When PHS2 in Pna21 is calculated with r²SCAN with spin–orbit coupling, the VB spin splitting is 4 meV, the linear spin-splitting coefficient for holes is 0.14 eV Å and the spin splitting Δ_CB is 0.00 meV.
When orthorhombic NiIn10S10 in Pbam, #55 is calculated with r²SCAN with spin–orbit coupling, the VB spin splitting is 0.00 meV, the linear spin-splitting coefficient for holes is 0.00 eV Å, the spin splitting Δ_CB is 0.00 meV and the conduction-band spin-splitting coefficient α is 0.00 eV Å.